Simulation summary

Calculations on the band of the bend of OH bonded to two Hf (the highest in wavenumber of 4 such; one mode per cell) at the reacting site after the step O-H* + HfCl4 → O-HfCl3* + HCl on hydroxylated monoclinic HfO2(001) (bridging OH density 7.6 nm⁻²) (1.1 nm² cell) with PBEsol (remark: not checked against measurements; the product may have lower forms) yield a per-cell infrared absorption intensity for light polarized normal to the surface of 0.1 km/mol.

With PBEsol on rescaled r²SCAN geometries, we obtain for the bound S–vacancy pair, with the vacancy on the Co site, in CoSi in P2_13, cubic (S next to 3 Co and 5 Si, including the vacancy's formation, S taken from H2S with release of H2, removed Co referred to the pure element) (remark: not checked against measurements) an E_sol (no ZPE) of 4.90 eV and a zero-point-corrected dissolution energy (zero-point term from r²SCAN) of 4.82 eV.